* O3* dissociation to O2* + O* on O/Ru(10-15) with an initial coverage of 8.9 O atoms/nm², lateral cell area: 1.35 nm²: harmonic transition-state theory on r2SCAN+rVV10//rev-vdW-DF2 (remark: the same calculation in rev-vdW-DF2 missed its lab check on clean surfaces' barriers; the layer rearranges into a higher form than its reference, and a lower one may exist; the search may have missed a lower arrangement of the layer; the barrier may be far too high, as the top wasn't joined to the reactant; no saddle, as the path falls straight to the products) log10 of the reverse rate constant in s⁻¹ at 300 °C, per site at unit coverages -13.8
* Nb substituting for N in free-standing single-layer h-BN: r2SCAN+rVV10 (remark: the conduction band edge is a weakly bound state; such values missed their lab check) (2+/+) double donor level below the conduction band 6.88 eV
* the reaction O2* → 2 O* on Rh(211) precovered with 1.7 (MeCp) per nm², 1.78 nm² cell: optB88-vdW//rev-vdW-DF2 (remark: the same calculation in rev-vdW-DF2 missed its lab check on clean surfaces' barriers; the layer rearranges into a lower form than its reference; it may split as it lands; the layer has a lower arrangement that the search missed; counts from the reactant's rearranged layer; the top may be too high, as its layer is in a higher form than the reactant's) reaction barrier measured from the adsorbed reactant 0.16 eV
* gaseous TiCl4(PH3), name: tetrachloro(phosphine)titanium: binary-encounter-Bethe (BEB) theory on G0W0 levels//ωB97X-D3(BJ) (remark: not checked against measurements) σ_max (total electron-impact ionization) 22.2 Å², electron ionization (EI) cross-section peak energy 68 eV